Simulation summary

| Compound | Space group | System | Functional | Remark | Surface energy per unit area [J/m2] |
|---|---|---|---|---|---|
| rhombohedral Al5P2Sb3(11-20) | R3m | 4.2 Å thick film | r2SCAN | - | 0.52 |
| Au2Zn2In | P4/mbm | (100) surface, 7.8 Å film | SG4 | doubtful: it includes the strain energy of another functional's geometry | 0.89 |